Simulation summary

compound  symmetry  system  theory  remark  result
CsKIn2F6  R3  +1.6% (10-10) biaxial strain  CHGNet 0.3.0+D3(BJ) (machine-learned potential)  -  energy relative to the unstrained structure -2.440 meV/atom; avg. in-plane stress (+ = tension) 0.098 GPa
Sc2Co3Ir3B4  P6/mmm  applied [1-100]–[0001] shear of +2.25%  PBEsol+DMFT  -  calculated band gap 0.00 eV
MgGa2SnO6  P-3m1  -  r2SCAN+D3(BJ)  -  directional harmonic mean hole mass ⟨1/mh*⟩⁻¹ 1.292 mₑ; optical transition energy (median) 9.685 eV
PtPd3Ni4  I4/mmm  -  SevenNet-l3i5 (machine-learned potential)  -  lowest zone-center optical phonon frequency (negative if imaginary) 95.87 cm-1
Zr2N2Te  Immm  +2% (001) biaxial strain  PET-OMat-S (machine-learned potential)  -  energy relative to the unstrained structure 11.38 meV/atom; avg. in-plane stress (+ = tension) 4.533 GPa
MoFeIrPb  R3m  -  r2SCAN-L  doubtful: it includes the strain energy of another functional's geometry  formation energy per atom 0.48 eV per atom
In2HfBr2I4  C2/m  -  r²SCAN  -  directional harmonic mean hole mass ⟨1/mh*⟩⁻¹ 0.748 mₑ
chalcopyrite AgInSe2  I-42d  +1% biaxial strain in the (110) plane  HSE  -  εzz (z normal to the (110) plane) -0.944 %
La2ScLuO6  Pm  -  r²SCAN  -  electron effective mass 0.70 mₑ
MgNbFeAl  F-43m  on the lattice of MgNbRuAl  N12  -  bulk elastic modulus 104 GPa
pyrochlore In2Si2O7  -  applied [001]–[110] shear of +5.4%  HSE  -  ⟨dNN⟩ 1.845 angstrom; minimum distance from In to its nearest neighbors 2.024 angstrom; maximum distance from In to its first-shell neighbors 2.052 angstrom
PdNi3Au3In3  P3m1  -  r²SCAN  -  cell parameter a 4.324 angstrom; lattice parameter c 10.66 angstrom; theoretical density 11.71 g/cm^3; ⟨dNN⟩ 2.584 angstrom; minimum distance from Pd to its nearest neighbors 2.598 angstrom; maximum distance from Pd to its first-shell neighbors 2.922 angstrom